{"compound": "In-Ga-O in the amorphous phase (In:Ga at. ratio 3:1)", "system": "Ga atom (bonded to 4 O; 3.68 Å from the defect) at interstitial H (charge -1; as a hydroxyl; nearest metals Ga at 2.7 Å, Ga at 2.7 Å, In at 2.8 Å, In at 2.8 Å and Ga at 3.2 Å)", "method": "HSE06 on r²SCAN geometries", "remark": "such values missed their lab check; a learned potential made the glass; metals trap two of the electrons, and in HSE06 such forms are almost never as stable as charge +1; includes a lasting rearrangement of the glass", "quadrupole coupling C_Q of ⁷¹Ga [MHz]": 24.8}
{"compound": "amorphous phase of In-Ga-Zn-O with 1:2:1 cation stoichiometry", "system": "Ga atom (bonded to 4 O; 2.84 Å from the defect) at interstitial H (charge -1; as H on metal; nearest metals Ga at 1.6 Å, Ga at 1.8 Å, Ga at 2.8 Å, In at 3.0 Å and Ga at 3.2 Å)", "method": "LAK on r²SCAN geometries", "remark": "such values missed their lab check; a learned potential made the glass; usually not the lowest form at this charge", "quadrupole coupling C_Q of ⁷¹Ga [MHz]": -17.9}
{"compound": "melt-quenched amorphous InGaZnO4 (quench rate 3 K/ps)", "system": "Ga atom (bonded to 5 O; to 4 O without the defect; 3.25 Å from the defect) at an O vacancy with one H 3.6 Å away (charge -1; as H on metal; the missing O was bonded to 2 In and 1 Zn; the metals nearest to the vacant site are Zn at 1.4 Å, Ga at 1.5 Å, In at 2.4 Å, Zn at 2.9 Å and Zn at 3.5 Å)", "method": "LAK on r²SCAN geometries", "remark": "such values missed their lab check; a learned potential made the glass; metals trap two of the electrons, and in HSE06 such forms are almost never as stable as charge +1", "quadrupole coupling C_Q of ⁷¹Ga [MHz]": 12.5}
{"compound": "Ga-Zn-O in the amorphous phase (Ga:Zn at. ratio 1:1)", "system": "Ga atom (bonded to 4 O; 3.13 Å from the defect) at an O vacancy holding two H (charge 0; as two H on metals; the missing O was bonded to 2 Ga and 1 Zn; nearest metals Ga at 1.7 Å, Ga at 2.0 Å, Zn at 2.4 Å, Zn at 3.0 Å and Zn at 3.3 Å)", "method": "DFT (r2SCAN)", "remark": "such values missed their lab check; a learned potential made the glass", "quadrupole coupling C_Q of ⁷¹Ga [MHz]": -11.2, "field-gradient asymmetry η": 0.73}
{"compound": "Ga-Zn-O in the amorphous phase (Ga:Zn at. ratio 1:2)", "system": "Ga atom (bonded to 4 O at 1.81 to 1.97 Å), quenched sample no. 3, free of defects", "method": "DFT (r2SCAN)", "remark": "such values missed their lab check; a learned potential made the glass", "quadrupole coupling C_Q of ⁷¹Ga [MHz]": 25.3, "field-gradient asymmetry η": 0.88}
{"compound": "a-Ga2O3", "system": "Ga atom (neighbours O at 1.82, 1.84 and 1.88 Å; H at 1.58 Å; nearest metal Ga at 3.03 Å; 1.58 Å from the defect) at an O vacancy holding one H (charge +1; as H on metal; the missing O was bonded to 3 Ga; nearest metals Ga at 1.7 Å, Ga at 1.9 Å, Ga at 2.3 Å, Ga at 3.0 Å and Ga at 3.7 Å)", "method": "HSE06 on r²SCAN geometries", "remark": "such values missed their lab check; a learned potential made the glass", "quadrupole coupling C_Q of ⁷¹Ga [MHz]": -11.9, "field-gradient asymmetry η": 0.66}
{"compound": "Ga-Zn-O in the amorphous phase (Ga:Zn at. ratio 2:1)", "system": "Ga atom (with a share of the trapped electrons; neighbours O at 1.86, 1.88 and 1.96 Å; nearest metal Ga at 2.46 Å; 1.48 Å from the defect) at an O vacancy (charge 0; the missing O was bonded to 3 Ga; nearest metals Ga at 1.5 Å, Ga at 1.9 Å, Ga at 2.2 Å, Ga at 3.1 Å and Zn at 3.4 Å)", "method": "LAK on r²SCAN geometries", "remark": "such values missed their lab check; a learned potential made the glass; includes a lasting rearrangement of the glass", "quadrupole coupling C_Q of ⁷¹Ga [MHz]": -32.3, "field-gradient asymmetry η": 0.22}
{"compound": "amorphous phase of In-Ga-Zn-O with 1:3:2 cation stoichiometry", "system": "Ga atom (bonded to 4 O at 1.80 to 1.91 Å), quenched sample no. 8, free of defects", "method": "HSE06 on r²SCAN geometries", "remark": "such values missed their lab check; a learned potential made the glass", "quadrupole coupling C_Q of ⁷¹Ga [MHz]": 22.3}
{"compound": "In-Ga-O in the amorphous phase (In:Ga at. ratio 2:1)", "system": "Ga atom (bonded to 6 O; 3.56 Å from the defect) at an O vacancy holding one H (charge -1; as H on metal; the missing O was bonded to 2 In and 2 Ga; nearest metals In at 1.6 Å, In at 2.0 Å, Ga at 2.2 Å, Ga at 3.0 Å and Ga at 3.3 Å)", "method": "DFT (r2SCAN)", "remark": "such values missed their lab check; a learned potential made the glass; it may ionize in a larger cell; metals trap two of the electrons, and in HSE06 such forms are almost never as stable as charge +1; includes a lasting rearrangement of the glass", "quadrupole coupling C_Q of ⁷¹Ga [MHz]": 23.7, "field-gradient asymmetry η": 0.53}
{"compound": "In-Ga-O in the amorphous phase (In:Ga at. ratio 1:1)", "system": "Ga atom (bonded to 4 O; 2.93 Å from the defect) at an O vacancy (charge +2; the missing O was bonded to 1 In and 2 Ga; nearest metals Ga at 1.8 Å, In at 1.9 Å, Ga at 2.9 Å, Ga at 3.2 Å and In at 3.7 Å)", "method": "LAK on r²SCAN geometries", "remark": "such values missed their lab check; a learned potential made the glass", "quadrupole coupling C_Q of ⁷¹Ga [MHz]": -13.4}
{"compound": "In-Ga-O in the amorphous phase (In:Ga at. ratio 1:5)", "system": "Ga atom (bonded to 4 O at 1.81 to 1.86 Å) (the lower in coupling of 2 such), quenched sample no. 3, free of defects", "method": "HSE06 on r²SCAN geometries", "remark": "such values missed their lab check; a learned potential made the glass", "quadrupole coupling C_Q of ⁷¹Ga [MHz]": -17.3}
{"compound": "amorphous phase of In-Ga-Zn-O with 3:2:1 cation stoichiometry", "system": "Ga atom (bonded to 4 O; 3.07 Å from the defect) at an O vacancy holding one H (charge +1; as H on metal; the missing O was bonded to 1 In, 1 Ga and 1 Zn; nearest metals Ga at 1.8 Å, In at 2.1 Å, Zn at 2.3 Å, Ga at 3.1 Å and In at 3.7 Å)", "method": "LAK on r²SCAN geometries", "remark": "such values missed their lab check; a learned potential made the glass", "quadrupole coupling C_Q of ⁷¹Ga [MHz]": -20.9}
{"compound": "Ga-Zn-O in the amorphous phase (Ga:Zn at. ratio 5:1)", "system": "Ga atom (with a share of the trapped electrons; neighbours O at 1.89, 1.94 and 1.95 Å; nearest metal Ga at 2.49 Å; 2.39 Å from the defect) at interstitial H (charge -1; as a hydroxyl; nearest metals Ga at 2.4 Å, Ga at 2.5 Å, Ga at 2.6 Å, Ga at 2.6 Å and Ga at 2.9 Å)", "method": "LAK on r²SCAN geometries", "remark": "such values missed their lab check; a learned potential made the glass; metals trap two of the electrons; includes a lasting rearrangement of the glass", "quadrupole coupling C_Q of ⁷¹Ga [MHz]": -29.7, "field-gradient asymmetry η": 0.26}
{"compound": "Ga-Zn-O in the amorphous phase (Ga:Zn at. ratio 1:5)", "system": "Ga atom (bonded to 4 O; 3.77 Å from the defect) at interstitial H (charge -1; as H on metal; nearest metals Zn at 1.7 Å, Zn at 2.0 Å, Zn at 2.4 Å, Zn at 2.5 Å and Zn at 2.9 Å)", "method": "DFT (r2SCAN)", "remark": "such values missed their lab check; a learned potential made the glass; usually not the lowest form at this charge; the sign means little, as η is near 1", "quadrupole coupling C_Q of ⁷¹Ga [MHz]": -12.0, "field-gradient asymmetry η": 0.92}
{"compound": "amorphous phase of In-Ga-Zn-O with 1:4:1 cation stoichiometry", "system": "Ga atom (bonded to 4 O; 2.33 Å from the defect) at an O vacancy holding two H (charge +2; as one H on metal and a hydroxyl; the missing O was bonded to 2 Ga and 1 Zn; nearest metals Ga at 1.9 Å, Ga at 2.2 Å, Zn at 2.6 Å, Ga at 3.0 Å and Ga at 3.6 Å)", "method": "HSE06 on r²SCAN geometries", "remark": "such values missed their lab check; a learned potential made the glass; the sign means little, as η is near 1", "quadrupole coupling C_Q of ⁷¹Ga [MHz]": 21.8}
{"compound": "In-Ga-O in the amorphous phase (In:Ga at. ratio 1:2)", "system": "Ga atom (bonded to 4 O; 3.50 Å from the defect) at interstitial H (charge -1; as H on metal; nearest metals Ga at 1.5 Å, In at 2.7 Å, Ga at 2.8 Å, Ga at 3.5 Å and Ga at 3.6 Å)", "method": "LAK on r²SCAN geometries", "remark": "such values missed their lab check; a learned potential made the glass; usually not the lowest form at this charge; includes a lasting rearrangement of the glass", "quadrupole coupling C_Q of ⁷¹Ga [MHz]": -21.0}
{"compound": "amorphous In-Ga-Zn oxide (In:Ga:Zn = 2:1:3)", "system": "Ga atom (bonded to 4 O; 3.74 Å from the defect) at an O vacancy (charge +2; the missing O was bonded to 2 In and 1 Zn; nearest metals Zn at 2.3 Å, In at 2.3 Å, In at 2.8 Å, In at 3.1 Å and In at 3.2 Å)", "method": "HSE06 on r²SCAN geometries", "remark": "such values missed their lab check; a learned potential made the glass", "quadrupole coupling C_Q of ⁷¹Ga [MHz]": -14.0}
{"compound": "amorphous In-Ga-Zn oxide (In:Ga:Zn = 2:3:1)", "system": "Ga atom (bonded to 4 O; 3.80 Å from the defect) at an O vacancy (charge 0; the missing O was bonded to 2 In and 2 Ga; nearest metals In at 1.9 Å, Ga at 1.9 Å, Ga at 2.4 Å, In at 2.4 Å and In at 3.6 Å)", "method": "DFT (r2SCAN)", "remark": "such values missed their lab check; a learned potential made the glass", "quadrupole coupling C_Q of ⁷¹Ga [MHz]": -30.0, "field-gradient asymmetry η": 0.33}
{"compound": "amorphous phase of In-Ga-Zn-O with 1:1:2 cation stoichiometry", "system": "Ga atom (with a share of the trapped electrons; neighbours O at 1.85, 2.00 and 2.00 Å; nearest metal In at 2.67 Å; 3.93 Å from the defect) at interstitial H (charge -1; as a hydroxyl; nearest metals Zn at 2.5 Å, Zn at 2.6 Å, Zn at 2.6 Å, Zn at 2.6 Å and In at 2.7 Å)", "method": "LAK on r²SCAN geometries", "remark": "such values missed their lab check; a learned potential made the glass; it may ionize in a larger cell; metals trap two of the electrons, and in HSE06 such forms are almost never as stable as charge +1; includes a lasting rearrangement of the glass", "quadrupole coupling C_Q of ⁷¹Ga [MHz]": -31.9, "field-gradient asymmetry η": 0.79}
{"compound": "amorphous phase of In-Ga-Zn-O with 3:1:1 cation stoichiometry", "system": "Ga atom (bonded to 4 O; 2.88 Å from the defect) at an O vacancy (charge 0; the missing O was bonded to 3 In and 1 Zn; nearest metals In at 1.8 Å, In at 2.1 Å, Zn at 2.4 Å, In at 2.4 Å and Ga at 2.9 Å)", "method": "LAK on r²SCAN geometries", "remark": "such values missed their lab check; a learned potential made the glass", "quadrupole coupling C_Q of ⁷¹Ga [MHz]": -13.3}
{"compound": "amorphous phase of In-Ga-Zn-O with 1:3:6 cation stoichiometry", "system": "Ga atom (bonded to 4 O; 2.40 Å from the defect) at interstitial H (charge -1; as a hydroxyl; nearest metals Zn at 2.4 Å, Ga at 2.4 Å, Zn at 2.5 Å, Zn at 2.6 Å and Ga at 2.6 Å)", "method": "HSE06 on r²SCAN geometries", "remark": "such values missed their lab check; a learned potential made the glass; metals trap two of the electrons, and in HSE06 such forms are almost never as stable as charge +1; includes a lasting rearrangement of the glass", "quadrupole coupling C_Q of ⁷¹Ga [MHz]": -14.0}
{"compound": "amorphous phase of In-Ga-Zn-O with 4:2:3 cation stoichiometry", "system": "Ga atom (bonded to 4 O; 3.97 Å from the defect) at an O vacancy (charge +2; the missing O was bonded to 4 In; nearest metals In at 2.3 Å, In at 2.5 Å, In at 2.6 Å, Zn at 3.2 Å and In at 3.4 Å)", "method": "HSE06 on r²SCAN geometries", "remark": "such values missed their lab check; a learned potential made the glass", "quadrupole coupling C_Q of ⁷¹Ga [MHz]": -16.9}